Relaxed structures from a DFT study of these cases:
- N on Si's site with added H near the interface of pseudomorphic Si0.75Ge0.25 on Si(001)
- N on Si's site near the interface of pseudomorphic Si0.75Ge0.25 on Si(001)

They can include metastable forms and reference structures, such as a clean host or a free molecule. Learned potentials proposed many of the starting structures, and made any amorphous part.

A periodic cell (Ge30HNSi209), relaxed in HSE06:
241
Lattice="12.174 0 0 0 12.174 0 0 0 32.9198" pbc="T T T"
Si 7.925 0.579 0.693
Si 11.57 1.839 0.697
Si 3.043 3.014 0.714
Si 6.684 4.269 0.692
Ge 10.347 5.455 0.722
Si 1.833 6.665 0.705
Si 5.475 7.907 0.702
Ge 9.128 9.116 0.713
Ge 0.638 10.291 0.69
Si 4.28 11.546 0.711
Ge 0.026 0.006 2.091
Si 3.673 1.192 2.079
Ge 7.316 2.422 2.09
Si 10.972 3.609 2.119
Si 2.409 4.832 2.062
Si 6.112 6.091 2.056
Si 9.759 7.292 2.127
Si 1.235 8.455 2.107
Si 4.864 9.715 2.084
Si 8.486 10.955 2.096
Ge 4.256 5.469 3.441
Si 7.919 6.683 3.441
Si 1.886 0.578 3.469
Si 5.478 1.764 3.472
Si 9.17 2.991 3.495
Si 0.61 4.255 3.468
Si 11.592 7.87 3.487
Si 3.049 9.099 3.461
Si 6.679 10.319 3.46
Ge 10.329 11.53 3.51
Si 3.621 7.289 4.847
Si 7.304 8.486 4.797
Si 2.477 10.928 4.821
Si 6.096 12.132 4.843
Si 9.728 1.194 4.912
Ge 1.235 2.407 4.864
Ge 4.876 3.597 4.884
Ge 8.543 4.851 4.862
Si 0.014 6.057 4.873
Si 11.001 9.675 4.86
Si 7.892 0.563 6.242
Si 1.839 6.653 6.242
Ge 5.492 7.843 6.216
Ge 9.145 9.043 6.215
Si 4.269 11.551 6.197
Si 11.567 1.778 6.255
Si 3.041 3.023 6.302
Si 6.718 4.216 6.271
Si 10.391 5.437 6.266
Ge 0.664 10.319 6.263
Si 3.649 1.158 7.591
Si 7.319 2.383 7.599
Si 11.005 3.603 7.609
Si 6.093 6.014 7.642
Si 9.725 7.221 7.642
Si 1.266 8.449 7.645
Ge 4.894 9.734 7.627
Si 2.446 4.859 7.651
Ge 8.523 10.897 7.675
Si 0.017 12.168 7.653
Si 5.482 1.746 8.919
Si 9.182 2.948 8.929
Si 1.848 0.6 9.005
Si 0.62 4.244 9.014
Si 4.286 5.407 9.023
Si 7.909 6.601 9.004
Ge 11.568 7.889 9.015
Si 10.392 11.534 9.029
Ge 3.083 9.068 9.101
Si 6.693 10.228 9.091
Si 4.868 3.521 10.291
Si 8.563 4.745 10.257
Si 9.758 1.176 10.362
Si 1.281 2.443 10.373
Si 0.015 6.054 10.403
Si 10.959 9.734 10.422
Si 2.385 10.955 10.395
Ge 6.127 12.143 10.379
Ge 7.262 8.354 10.539
Ge 3.765 7.18 10.575
Si 6.768 4.026 11.529
Ge 11.604 1.8 11.746
Ge 10.286 5.493 11.734
Si 7.976 0.574 11.771
Si 3.084 3.073 11.759
Si 1.792 6.672 11.807
Si 9.135 9.141 11.785
Si 0.598 10.337 11.784
Ge 4.218 11.587 11.773
Si 5.534 7.725 12.202
H 6.382 5.216 12.305
Si 7.375 2.404 13.086
Si 2.622 4.95 13.148
Si 9.506 7.287 13.137
Si 1.166 8.512 13.144
Si 3.625 1.265 13.155
Ge 11.025 3.69 13.176
Ge 4.832 9.748 13.237
Si 8.519 10.946 13.161
Si 0.008 12.142 13.168
N 5.886 6.675 13.649
Si 4.509 5.786 14.449
Si 7.52 6.798 14.448
Si 1.824 0.614 14.516
Ge 5.501 1.902 14.504
Si 9.107 3.126 14.505
Si 0.755 4.325 14.507
Ge 11.421 7.931 14.5
Si 10.335 11.584 14.515
Si 2.943 9.153 14.582
Si 6.697 10.426 14.577
Si 4.934 3.838 15.816
Si 8.384 4.971 15.795
Si 6.073 0.059 15.931
Ge 9.705 1.272 15.896
Ge 1.238 2.469 15.906
Ge 0 6.101 15.912
Si 3.629 7.375 15.939
Si 7.268 8.601 15.935
Si 10.914 9.797 15.918
Si 2.401 10.998 15.916
Si 3.112 3.16 17.217
Si 10.245 5.521 17.204
Si 7.875 0.647 17.306
Si 11.548 1.88 17.294
Si 6.692 4.315 17.281
Si 1.829 6.746 17.307
Si 5.449 7.995 17.298
Si 9.109 9.174 17.284
Si 0.575 10.398 17.272
Si 4.239 11.613 17.267
Si 12.153 0.048 18.64
Si 3.666 1.303 18.594
Si 7.288 2.485 18.646
Si 10.895 3.715 18.606
Si 2.433 4.914 18.639
Si 6.071 6.146 18.633
Si 9.72 7.337 18.62
Si 1.204 8.58 18.641
Si 4.846 9.808 18.66
Si 8.499 10.995 18.651
Si 1.827 0.675 19.964
Si 5.467 1.869 20.002
Si 9.112 3.082 20.005
Si 0.575 4.308 19.963
Si 4.254 5.524 20.002
Si 7.9 6.737 19.996
Si 11.55 7.945 19.986
Si 3.024 9.184 20.009
Si 6.679 10.391 20.016
Si 10.332 11.603 20.003
Si 1.191 2.481 21.335
Si 12.165 6.123 21.349
Si 2.424 11.021 21.349
Si 6.075 0.044 21.368
Si 9.724 1.253 21.363
Si 4.857 3.693 21.362
Si 8.507 4.909 21.36
Si 3.64 7.348 21.361
Si 7.293 8.557 21.365
Si 10.942 9.77 21.353
Si 7.903 0.64 22.727
Si 11.556 1.856 22.715
Si 3.021 3.079 22.707
Si 6.686 4.291 22.723
Si 10.341 5.508 22.714
Si 1.815 6.727 22.716
Si 5.468 7.943 22.723
Si 9.122 9.159 22.723
Si 0.599 10.386 22.708
Si 4.249 11.602 22.722
Si 12.162 0.029 24.078
Si 3.635 1.253 24.076
Si 7.295 2.463 24.085
Si 10.948 3.68 24.078
Si 2.423 4.898 24.078
Si 6.078 6.114 24.084
Si 9.734 7.329 24.08
Si 1.209 8.556 24.072
Si 4.86 9.77 24.08
Si 8.513 10.984 24.084
Si 1.817 0.63 25.44
Si 5.467 1.847 25.439
Si 9.126 3.062 25.443
Si 0.602 4.281 25.442
Si 4.253 5.495 25.44
Si 7.91 6.712 25.442
Si 11.562 7.935 25.439
Si 3.036 9.151 25.438
Si 6.688 10.367 25.442
Si 10.341 11.586 25.445
Si 6.077 0.017 26.801
Si 9.734 1.235 26.808
Si 1.211 2.453 26.804
Si 4.863 3.667 26.802
Si 8.515 4.882 26.805
Si 12.169 6.105 26.803
Si 3.645 7.321 26.798
Si 7.302 8.536 26.801
Si 10.953 9.756 26.803
Si 2.429 10.975 26.801
Si 7.905 0.617 28.164
Si 11.564 1.837 28.169
Si 3.043 3.051 28.165
Si 6.69 4.264 28.166
Si 10.344 5.482 28.164
Si 1.825 6.705 28.163
Si 5.477 7.916 28.157
Si 9.129 9.14 28.165
Si 0.609 10.356 28.163
Si 4.256 11.574 28.166
Si 0.004 0.006 29.525
Si 3.652 1.224 29.531
Si 7.297 2.436 29.531
Si 10.955 3.658 29.535
Si 2.435 4.876 29.524
Si 6.077 6.087 29.523
Si 9.732 7.305 29.521
Si 1.22 8.528 29.525
Si 4.872 9.739 29.517
Si 8.52 10.964 29.526
Si 1.83 0.605 30.892
Si 5.477 1.821 30.902
Si 9.126 3.034 30.892
Si 0.617 4.258 30.889
Si 4.257 5.473 30.895
Si 7.904 6.69 30.88
Si 11.565 7.902 30.875
Si 3.057 9.12 30.884
Si 6.694 10.344 30.883
Si 10.353 11.57 30.883
Si 8.496 4.858 32.239
Si 0.019 6.087 32.245
Si 7.278 8.506 32.239
Si 10.957 9.728 32.217
Si 2.48 10.952 32.236
Si 9.747 1.211 32.261
Si 1.223 2.429 32.255
Si 4.858 3.645 32.264
Si 3.651 7.295 32.263
Si 6.095 12.161 32.258

A periodic cell (Ge30HNSi209, charge -1, net moment 1 μB), relaxed in HSE06:
241
Lattice="12.174 0 0 0 12.174 0 0 0 32.9198" pbc="T T T"
Si 7.923 0.577 0.689
Si 11.568 1.837 0.692
Si 3.042 3.01 0.708
Si 6.683 4.267 0.688
Ge 10.347 5.455 0.716
Si 1.832 6.664 0.703
Si 5.473 7.906 0.701
Ge 9.126 9.115 0.712
Ge 0.635 10.289 0.688
Si 4.276 11.543 0.71
Ge 0.022 0.007 2.09
Si 3.669 1.19 2.078
Ge 7.315 2.421 2.086
Si 10.975 3.611 2.112
Si 2.412 4.83 2.057
Si 6.112 6.089 2.054
Si 9.759 7.291 2.126
Si 1.237 8.456 2.107
Si 4.863 9.716 2.085
Si 8.484 10.956 2.096
Ge 4.255 5.471 3.44
Si 7.918 6.685 3.44
Si 1.879 0.583 3.47
Si 5.476 1.764 3.467
Si 9.171 2.999 3.487
Si 0.614 4.254 3.463
Si 11.594 7.87 3.484
Si 3.048 9.105 3.465
Si 6.678 10.323 3.463
Ge 10.327 11.534 3.512
Si 3.623 7.293 4.848
Si 7.305 8.489 4.797
Si 2.476 10.939 4.826
Si 6.095 12.14 4.848
Si 9.728 1.208 4.906
Ge 1.23 2.411 4.87
Ge 4.876 3.597 4.881
Ge 8.542 4.853 4.862
Si 0.023 6.055 4.866
Si 11.005 9.676 4.858
Si 7.894 0.591 6.237
Si 1.841 6.656 6.243
Ge 5.491 7.852 6.218
Ge 9.149 9.05 6.212
Si 4.266 11.567 6.206
Si 11.556 1.788 6.265
Si 3.043 3.027 6.302
Si 6.713 4.222 6.271
Si 10.401 5.436 6.255
Ge 0.665 10.318 6.268
Si 3.659 1.179 7.61
Si 7.313 2.4 7.616
Si 10.988 3.613 7.626
Si 2.456 4.862 7.65
Si 6.085 6.016 7.641
Si 9.743 7.219 7.624
Ge 4.882 9.744 7.627
Si 1.283 8.452 7.655
Ge 8.534 10.925 7.651
Si 0.014 12.172 7.653
Si 1.848 0.596 9.001
Si 5.485 1.788 8.962
Si 9.153 2.984 8.968
Si 0.627 4.243 9.005
Si 4.275 5.443 9.037
Si 7.919 6.62 8.967
Ge 11.575 7.891 9.012
Si 6.705 10.263 9.046
Si 10.388 11.545 9.031
Ge 3.103 9.033 9.129
Si 4.87 3.585 10.339
Si 8.525 4.8 10.304
Si 9.741 1.187 10.368
Si 1.273 2.434 10.367
Si 0.038 6.052 10.393
Ge 7.264 8.386 10.448
Si 10.955 9.737 10.421
Si 2.388 10.943 10.381
Ge 6.122 12.15 10.379
Ge 3.864 7.195 10.652
Si 6.735 4.128 11.614
Ge 11.597 1.789 11.746
Ge 10.316 5.494 11.725
Si 7.956 0.598 11.781
Si 3.068 3.059 11.759
Si 1.823 6.661 11.788
Si 9.128 9.122 11.76
Si 0.605 10.324 11.773
Ge 4.215 11.56 11.768
Si 5.767 7.722 12.317
Si 3.619 1.242 13.145
Si 7.346 2.446 13.102
Si 2.576 4.915 13.146
Si 9.552 7.272 13.13
H 7.123 8.182 13.115
Si 1.182 8.492 13.127
Si 8.5 10.932 13.146
Ge 10.999 3.672 13.175
Ge 4.826 9.717 13.232
Si 0.001 12.121 13.16
N 5.88 6.381 13.567
Si 7.493 6.816 14.319
Si 4.484 5.659 14.421
Si 1.818 0.587 14.508
Ge 5.485 1.876 14.51
Si 9.089 3.124 14.521
Si 0.725 4.297 14.504
Ge 11.451 7.913 14.484
Si 10.322 11.558 14.5
Si 2.947 9.124 14.57
Si 6.682 10.41 14.574
Si 4.903 3.782 15.841
Si 8.354 4.992 15.763
Si 6.071 0.036 15.927
Ge 9.695 1.248 15.881
Ge 1.224 2.44 15.901
Ge 12.164 6.078 15.91
Si 3.641 7.316 15.894
Si 7.258 8.559 15.895
Si 10.909 9.769 15.902
Si 2.396 10.967 15.907
Si 3.091 3.118 17.23
Si 10.22 5.496 17.185
Si 7.869 0.628 17.301
Si 11.534 1.854 17.285
Si 6.69 4.288 17.263
Si 1.838 6.716 17.283
Si 5.447 7.958 17.27
Si 9.094 9.137 17.257
Si 0.567 10.374 17.261
Si 4.232 11.586 17.258
Si 12.144 0.023 18.632
Si 3.652 1.265 18.598
Si 7.28 2.465 18.639
Si 10.885 3.697 18.591
Si 2.425 4.889 18.633
Si 6.064 6.116 18.617
Si 9.714 7.312 18.606
Si 1.203 8.549 18.621
Si 4.841 9.771 18.637
Si 8.492 10.963 18.63
Si 1.815 0.646 19.963
Si 5.46 1.844 19.994
Si 9.106 3.061 19.995
Si 0.564 4.286 19.954
Si 4.249 5.5 19.992
Si 7.891 6.715 19.981
Si 11.545 7.92 19.969
Si 3.019 9.159 19.994
Si 6.672 10.364 19.997
Si 10.321 11.576 19.989
Si 9.717 1.23 21.35
Si 1.184 2.461 21.327
Si 8.501 4.889 21.349
Si 12.157 6.102 21.339
Si 3.634 7.325 21.349
Si 10.938 9.745 21.34
Si 2.418 10.992 21.341
Si 6.07 0.018 21.355
Si 4.851 3.671 21.352
Si 7.286 8.534 21.352
Si 7.897 0.619 22.715
Si 11.548 1.836 22.705
Si 3.015 3.06 22.698
Si 6.68 4.271 22.714
Si 10.334 5.49 22.706
Si 1.809 6.707 22.706
Si 5.462 7.924 22.712
Si 9.116 9.139 22.71
Si 0.592 10.363 22.7
Si 4.243 11.58 22.711
Si 12.158 0.009 24.069
Si 3.631 1.233 24.066
Si 7.291 2.444 24.075
Si 10.942 3.661 24.069
Si 2.417 4.88 24.069
Si 6.072 6.096 24.074
Si 9.728 7.312 24.072
Si 1.204 8.535 24.065
Si 4.855 9.75 24.071
Si 8.509 10.964 24.073
Si 1.812 0.614 25.431
Si 5.462 1.831 25.43
Si 9.12 3.046 25.434
Si 0.596 4.266 25.433
Si 4.247 5.48 25.432
Si 7.904 6.697 25.434
Si 11.555 7.919 25.432
Si 3.031 9.135 25.43
Si 6.684 10.351 25.433
Si 10.337 11.57 25.436
Si 6.074 0.003 26.793
Si 9.73 1.221 26.8
Si 1.208 2.439 26.796
Si 4.859 3.653 26.794
Si 8.511 4.868 26.797
Si 12.164 6.09 26.796
Si 3.641 7.307 26.791
Si 7.298 8.522 26.794
Si 10.949 9.742 26.797
Si 2.426 10.961 26.793
Si 7.902 0.605 28.157
Si 11.56 1.826 28.162
Si 3.039 3.04 28.158
Si 6.686 4.253 28.159
Si 10.339 5.471 28.158
Si 1.821 6.694 28.156
Si 5.472 7.905 28.151
Si 9.124 9.128 28.159
Si 0.605 10.345 28.156
Si 4.252 11.562 28.159
Si 3.649 1.215 29.525
Si 7.295 2.426 29.524
Si 10.952 3.648 29.529
Si 2.432 4.867 29.518
Si 6.074 6.078 29.518
Si 9.729 7.295 29.516
Si 1.217 8.519 29.519
Si 4.869 9.729 29.511
Si 8.517 10.955 29.521
Si 0.002 12.17 29.519
Si 1.827 0.598 30.887
Si 5.475 1.814 30.896
Si 9.123 3.028 30.886
Si 0.615 4.253 30.884
Si 4.255 5.467 30.89
Si 7.901 6.684 30.876
Si 11.562 7.896 30.869
Si 3.053 9.113 30.879
Si 6.691 10.337 30.879
Si 10.35 11.563 30.878
Si 1.221 2.424 32.25
Si 8.495 4.853 32.234
Si 0.019 6.083 32.24
Si 7.276 8.502 32.236
Si 10.955 9.723 32.214
Si 2.477 10.946 32.233
Si 9.745 1.206 32.256
Si 4.858 3.639 32.259
Si 3.651 7.291 32.26
Si 6.092 12.155 32.255

A periodic cell (Ge30HNSi209, charge -1, net moment 1 μB), relaxed in HSE06:
241
Lattice="12.174 0 0 0 12.174 0 0 0 32.9198" pbc="T T T"
Si 7.931 0.593 0.691
Si 11.573 1.856 0.684
Si 3.047 3.025 0.703
Si 6.687 4.285 0.687
Ge 10.354 5.482 0.706
Si 1.837 6.677 0.697
Si 5.477 7.921 0.701
Ge 9.131 9.134 0.709
Ge 0.64 10.304 0.679
Si 4.281 11.558 0.708
Ge 0.026 0.022 2.074
Si 3.671 1.206 2.071
Ge 7.323 2.44 2.083
Si 10.989 3.641 2.092
Si 2.421 4.845 2.05
Si 6.118 6.107 2.054
Si 9.766 7.312 2.12
Si 1.242 8.47 2.095
Si 4.868 9.731 2.083
Si 8.497 10.973 2.097
Ge 4.26 5.489 3.437
Si 7.928 6.705 3.434
Si 1.877 0.595 3.456
Si 5.478 1.783 3.457
Si 9.19 3.033 3.461
Si 0.625 4.271 3.453
Si 11.602 7.892 3.476
Si 3.049 9.117 3.455
Si 6.687 10.342 3.454
Ge 10.346 11.552 3.51
Ge 8.556 4.872 4.849
Si 0.036 6.077 4.849
Si 3.627 7.312 4.844
Si 7.319 8.511 4.789
Si 2.468 10.949 4.809
Si 6.099 12.16 4.832
Si 9.757 1.251 4.872
Ge 1.229 2.421 4.855
Ge 4.878 3.612 4.875
Si 11.031 9.694 4.862
Si 7.918 0.652 6.175
Si 6.723 4.239 6.25
Si 10.421 5.452 6.235
Si 1.842 6.68 6.24
Ge 5.502 7.876 6.203
Ge 9.165 9.078 6.202
Si 4.256 11.579 6.172
Si 11.568 1.802 6.269
Si 3.036 3.032 6.285
Ge 0.688 10.328 6.294
Si 3.643 1.174 7.582
Si 7.315 2.416 7.593
Si 10.995 3.634 7.621
Si 2.427 4.865 7.62
Si 6.091 6.032 7.611
Si 9.778 7.24 7.601
Ge 4.892 9.776 7.599
Ge 8.585 11.01 7.576
Si 0.025 0.014 7.673
Si 1.324 8.459 7.696
Si 5.475 1.759 8.906
Si 9.156 3.004 8.945
Si 7.94 6.648 8.919
Si 6.731 10.433 8.928
Si 1.863 0.599 9.018
Si 0.621 4.26 9.022
Si 4.265 5.407 8.968
Ge 11.589 7.909 9.032
Si 10.388 11.569 9.045
Ge 3.175 9.053 9.175
Si 4.841 3.532 10.246
Ge 7.384 8.585 10.2
Si 8.516 4.819 10.267
Ge 6.088 0.011 10.396
Si 9.73 1.22 10.371
Si 1.278 2.448 10.379
Si 0.053 6.077 10.429
Si 10.941 9.748 10.443
Si 2.426 10.963 10.426
Ge 3.928 7.105 10.647
Si 6.639 4.231 11.532
Ge 10.276 5.528 11.738
Si 7.924 0.677 11.782
Ge 11.591 1.81 11.751
Si 3.087 3.066 11.761
Si 1.868 6.675 11.836
H 7.009 7.253 11.838
Si 9.071 9.182 11.777
Si 0.61 10.334 11.78
Ge 4.252 11.498 11.862
Si 5.849 6.377 12.171
Ge 4.941 9.414 13.001
Si 3.623 1.239 13.142
Si 7.288 2.55 13.087
Ge 10.995 3.702 13.181
Si 2.62 4.918 13.192
Si 9.426 7.295 13.15
Si 1.191 8.514 13.158
Si 8.454 10.999 13.16
Si 12.17 12.136 13.166
N 5.913 6.285 13.92
Si 1.82 0.595 14.513
Ge 5.469 1.885 14.525
Si 9.077 3.134 14.514
Si 0.73 4.306 14.521
Ge 11.399 7.929 14.471
Si 3.035 9.154 14.511
Si 6.599 10.37 14.501
Si 10.308 11.573 14.499
Si 7.527 6.699 14.597
Si 4.437 5.633 14.666
Si 6.06 0.003 15.9
Ge 9.676 1.255 15.883
Ge 1.214 2.438 15.914
Si 8.421 4.922 15.897
Ge 12.151 6.101 15.909
Si 7.235 8.608 15.929
Si 10.896 9.785 15.907
Si 2.409 10.953 15.886
Si 4.872 3.716 15.955
Si 3.59 7.387 15.96
Si 7.846 0.618 17.292
Si 11.519 1.858 17.293
Si 3.049 3.089 17.302
Si 6.678 4.273 17.331
Si 10.269 5.497 17.261
Si 1.801 6.742 17.319
Si 5.431 7.98 17.306
Si 9.088 9.157 17.275
Si 0.571 10.381 17.251
Si 4.222 11.593 17.257
Si 12.136 0.022 18.632
Si 3.636 1.242 18.637
Si 10.902 3.684 18.637
Si 6.056 6.131 18.646
Si 9.707 7.332 18.632
Si 1.178 8.573 18.648
Si 8.486 10.977 18.647
Si 7.279 2.441 18.67
Si 2.406 4.903 18.657
Si 4.829 9.794 18.662
Si 1.796 0.636 19.988
Si 5.449 1.841 20.018
Si 9.103 3.058 20.02
Si 0.568 4.289 19.995
Si 4.236 5.51 20.011
Si 7.887 6.725 20.004
Si 11.531 7.94 20
Si 3.006 9.171 20.012
Si 6.665 10.377 20.015
Si 10.317 11.586 20.002
Si 6.065 0.023 21.381
Si 9.719 1.233 21.373
Si 1.186 2.459 21.353
Si 4.845 3.677 21.366
Si 8.496 4.895 21.365
Si 12.148 6.114 21.36
Si 3.625 7.337 21.365
Si 7.28 8.547 21.369
Si 10.926 9.762 21.365
Si 2.404 10.993 21.369
Si 7.895 0.627 22.734
Si 11.547 1.843 22.727
Si 3.015 3.065 22.717
Si 6.674 4.28 22.726
Si 10.327 5.499 22.723
Si 1.802 6.718 22.723
Si 5.455 7.934 22.726
Si 9.107 9.152 22.729
Si 0.582 10.37 22.725
Si 4.236 11.587 22.73
Si 12.155 0.019 24.09
Si 3.631 1.242 24.083
Si 7.289 2.455 24.087
Si 10.94 3.671 24.084
Si 2.415 4.889 24.081
Si 6.069 6.106 24.084
Si 9.722 7.323 24.085
Si 1.198 8.543 24.084
Si 4.85 9.759 24.086
Si 8.505 10.975 24.093
Si 1.811 0.626 25.446
Si 5.462 1.841 25.442
Si 9.118 3.057 25.446
Si 0.594 4.277 25.445
Si 4.245 5.491 25.441
Si 7.899 6.708 25.444
Si 11.55 7.928 25.446
Si 3.027 9.146 25.443
Si 6.679 10.362 25.447
Si 10.333 11.581 25.451
Si 6.074 0.015 26.805
Si 9.729 1.233 26.811
Si 1.208 2.452 26.807
Si 4.859 3.666 26.802
Si 8.51 4.88 26.806
Si 12.163 6.101 26.806
Si 3.641 7.318 26.8
Si 7.296 8.534 26.803
Si 10.947 9.753 26.808
Si 2.426 10.973 26.803
Si 7.902 0.618 28.165
Si 11.56 1.839 28.169
Si 3.04 3.053 28.165
Si 6.685 4.266 28.166
Si 10.338 5.483 28.165
Si 1.821 6.706 28.162
Si 5.472 7.917 28.158
Si 9.123 9.141 28.166
Si 0.605 10.359 28.162
Si 4.253 11.575 28.167
Si 0.004 0.01 29.523
Si 3.653 1.229 29.53
Si 7.296 2.44 29.529
Si 10.953 3.662 29.533
Si 2.435 4.881 29.522
Si 6.076 6.092 29.522
Si 9.73 7.309 29.52
Si 1.221 8.534 29.521
Si 4.872 9.743 29.516
Si 8.519 10.968 29.527
Si 1.831 0.612 30.887
Si 5.479 1.827 30.901
Si 9.124 3.044 30.889
Si 0.617 4.267 30.883
Si 4.257 5.481 30.892
Si 7.902 6.7 30.878
Si 11.565 7.913 30.867
Si 3.057 9.127 30.881
Si 6.693 10.352 30.883
Si 10.353 11.579 30.88
Si 1.226 2.44 32.246
Si 8.499 4.871 32.234
Si 0.025 6.102 32.232
Si 7.28 8.518 32.238
Si 10.959 9.738 32.211
Si 2.483 10.961 32.23
Si 9.748 1.223 32.254
Si 4.863 3.655 32.259
Si 3.656 7.305 32.26
Si 6.098 12.17 32.258
